Computed values

According to vdW-DF3-opt2, LaAg2GeSi (I4mm) has a density of states within about 0.2 eV of the Fermi level of 0.258 states/eV per atom. According to HISS, Ni2W (Immm) has a calculated band gap of 0.00 eV. At the HSEsol level, FeNiPt2 (P4/mmm) (-0.75% uniaxial strain along [001]) shows a net moment of 1.41 μB/atom. At the PBEsol+DMFT level, CN2Nb3 (Ima2) shows a largest lasting moment of a d shell in the paramagnet of 0.058 μB, a largest instantaneous moment of a d shell of 1.630 μB and a mass enhancement of the quasiparticles of 1.064. According to DFT-HSE06, antiperovskite InLa3O (Pm-3m) has a bulk modulus of 71 GPa. At the DFT-r2SCAN level, ScLiO2 (R-3m) shows a mean electron mass of 0.60 m_e. According to DFT-PBEsol, Li12BiSb3 (Pm-3m) has a hole mass (harmonic mean over directions) of 0.257 m_e, a shear modulus (Hill average) of 26.31 GPa, a Young's modulus (Hill average) of 62.23 GPa, a highest zone-centre vibration of the computed cell of 389.1 cm⁻¹, an energy of mixing from Li3Sb and Li3Bi in the Fm-3m structure of 1.162 meV/atom and a Poisson's ratio (Hill average) of 0.183. According to DFT-r2SCAN, Cd3Mg2Te5 (I-4m2) (remark: without LO-TO splitting) has a top optical phonon of 279 cm-1. At the DFT-HSE06 level, CrPbS2 (R-3m) shows an energy of formation of -0.76 eV/atom. At the DFT-r2SCAN level, ZnIn2Se4 (I-4) (remark: without LO-TO splitting) shows a top optical phonon of 215 cm-1. According to DFT-r2SCAN, AuZn (I41/amd) has an energy of formation of -0.22 eV/atom. In the lab, AuZn (Pm-3m) shows a formation enthalpy of -46.1 kJ/mol (298 K). At the DFT-HSE06 level, AuCuZr4 (Cmmm) shows a density of states within about 0.2 eV of the Fermi level of 0.456 states/eV per atom. At the rVV10 level, GaHgISe (P3m1) shows a highest zone-centre vibration of the computed cell of 243.6 cm⁻¹. According to MS1, Al7AsSb6 (R3m) has a mean electron mass of 0.18 m_e. According to DFT (LDA), GeInTe2 (R-3m) (+1% uniaxial strain along [1-100]) (remark: without LO-TO splitting) has a top optical phonon of 149 cm-1. According to DFT-r2SCAN, Ru2WZn (Fm-3m) (at 2.5 GPa) has a lattice constant a of 6.060 Å, a density of 13.47 g/cm³, a mean distance to the nearest neighbour of 2.624 Å, a shortest distance from W to its first shell of neighbours of 2.624 Å, a longest distance from W to its first shell of neighbours of 2.624 Å and a change in volume of -0.871 %.